DFT results

ZrAsS(011) surface [Immm] by the study of adsorption in HSE06+D4 (starting from r2SCAN+rVV10's structures) => HSE06+D4 adsorption energy of hydrogen 0.36 eV
β-As2Te3(0001) surface by r2SCAN+D4 => VBM depth below vacuum 4.97 eV
Rh3TlPbSe2 [R-3m], (0001) surface by r2SCAN+rVV10 => specific surface energy 0.78 J/m^2
Sr2SmSbO6 [P21/c], neutral O vacancy (VO) by r²SCAN (remark: 4f moments left out) => change in total cell magnetization due to one vacancy 0.00 μB
CaCo2As2 [I4/mmm] by r2SCAN+rVV10 => energy cost of the most favourable interchange of two atoms of different species 3.17 eV
Ti2TaC2 [C2/c], dilute Mn solute by r²SCAN => manganese heat of solution 1.14 eV, heat of solution of manganese at its solubility limit 1.22 eV, change in supercell volume due to one Mn atom -3.8 Å3
ZrVN(001) surface [P4/nmm] by r²SCAN (remark: on (001), next to N and Zr) => dissociative adsorption barrier of gas-phase H2 (r2SCAN) 0.629 eV, ΔE‡_diss(H2*, r²SCAN) 0.75 eV, r²SCAN transition state energy for dissociative chemisorption of H2 0.63 eV, E_ads(dissociated H2, adjacent fragments, r2SCAN) 0.58 eV
BiRuO5 [P1] by r2SCAN+rVV10 => rigidity modulus 14 GPa, Young modulus 35 GPa
spinel CuRh2S4 by r2SCAN+rVV10 => rigidity modulus 37 GPa, Young modulus 101 GPa
3R beta-CuSCN by a fit to the RPA's screening (on r2SCAN's bands) => inverse screening radius 1.24 Å⁻¹
Rb2SrV4O12 [P4/nbm] by r2SCAN+U => volume per atom 17.7 Å³ per atom
SrGeSe2 [Pmc21] by HSE06+D3 => ΔHf -1.31 eV/atom
Ag2ZrTeO6 [R-3] by HSE => computed bandgap energy 3.53 eV
ScAl2CON(21-30) surface [P63mc] by r²SCAN => specific surface energy 2.17 J/m^2
ThCu2Ge2(112) surface [I4/mmm] by GGA-PBEsol => E_vac − EF 4.36 eV
Y2MgCo2 [Immm] by r²SCAN => ΔHf -0.06 eV/atom